Q: What does Ziman's formula (on r2SCAN's electron-phonon coupling, with PBEsol's spin-orbit correction) give for ordered Ta₁.₅Nb₀.₅Se (space group P4mm)?
A: The rise of the phonon-limited resistivity with temperature at 300 K in r2SCAN, with any correction for spin-orbit coupling is 0.354 % per K.

Task: estimate the r2SCAN+rVV10 result for Y2PdSb2 (space group P-4m2).
Answer: ratio of the second-greatest to the greatest of the three principal plasma energies 0.92, share of sunlight that a flat surface absorbs 61 %, transmittance of daylight through a film 200 nm thick 0.00 %, plasmonic quality −ε1/ε2 at 555 nm 0.00, reflectance at 555 nm 39 % and contrast of the reflectance between polarisations at 555 nm 0 points

Q: What does r2SCAN meta-GGA give for the (001) face of La₅IrS₄ (lanthanum iridium sulfide) (space group I4/mmm)?
A: The surface energy is 0.6 J/m².

Q: What does r2SCAN, for the best-conducting or the mean polarisation give for LiBa5Nb4O15 (space group R-3m)?
A: The energy of the lowest plasmon for the best-conducting or the mean polarisation is 0.74 eV.

Task: estimate the G0W0 from r2SCAN (with r2SCAN's spin-orbit coupling added) result for LiAlTe2 (space group I-42d).
Answer: calculated least direct gap by G0W0 with spin-orbit coupling 3.57 eV and calculated excess of the least direct gap over the band gap by G0W0 with spin-orbit coupling 0.00 eV

Task: estimate the r2SCAN+U result for Cu₈Fe₂O₅(PO₄)₄ (space group C2) (temperature: 300).
Answer: share of the heat-carrying phonons' scattering that is by four-phonon collisions at 300 K by the Boltzmann equation in r2SCAN+U 18.3 % and free path beyond which half of the heat is carried at 300 K by the Boltzmann equation in r2SCAN+U 31.5 nm

Task: estimate the r2SCAN meta-GGA result for the (010) face of Cu₂ZnSnSeS₃ (space group Cm).
Answer: surface energy 0.5 J/m²

Task: estimate the r2SCAN+D4 result for YSb3Te6 (space group P21/m).
Answer: energy of formation -0.5 eV per atom

Q: What does r2SCAN+rVV10 give for LaVGe₃ (lanthanum vanadium germanide) (space group P6₃/mmc)?
A: The volume is 19 Å³ per atom.

Task: estimate the HSE06 hybrid DFT result for Ca2Bi2O2Se3 (space group C2/m).
Answer: calculated band gap 1.2 eV

Q: What does r2SCAN meta-GGA give for BaPtO3 (space group P63mc)?
A: The shear modulus is 28 GPa and the Young's modulus is 74 GPa.

Q: What does HSE06 hybrid DFT give for TbPO4 (space group P21/c) (remark: 4f levels left out)?
A: The calculated least direct gap is 7.80 eV and the calculated band gap with spin-orbit coupling is 7.73 eV.

Task: estimate the r2SCAN meta-GGA result for ternary skutterudite Rh₂Ge₃Se₃ (temperature: 600, carriers: holes, doping: 19).
Answer: mobility of holes at 600 K by AMSET along the second-best axis 171 cm²/(V s), share of polar phonons in the pure crystal's scattering of holes at 600 K 98 %, rate at which polar phonons scatter holes in the pure crystal at 600 K 36.4 per ps, mobility with 10¹⁹ holes per cm³ at 600 K by AMSET 133 cm²/(V s), conductivity with 10¹⁹ holes per cm³ at 600 K by AMSET 214 S/cm and peak power factor with holes at 600 K by AMSET along the best axis 10.7 μW/(cm K²)

Task: estimate the r2SCAN meta-GGA result for the (11-23) face of hexagonal RhB.
Answer: surface energy 2.1 J/m²

Q: What does r2SCAN, quasi-harmonic to first order give for La2RuRh4B4 (space group Fmmm)?
A: The mean linear thermal expansion at 300 K by r2SCAN is 7.6 10⁻⁶/K, the mean linear thermal expansion from 300 to 1000 K by r2SCAN is 8.5 10⁻⁶/K, the mean Grüneisen parameter at 300 K by r2SCAN is 1.73 and the thermal pressure coefficient at 300 K by r2SCAN is 4.22 MPa/K.

Q: What does r2SCANh give for HgSn(BO3)2 (space group R-3) (remark: without LO-TO splitting)?
A: The top optical phonon is 1252 cm⁻¹.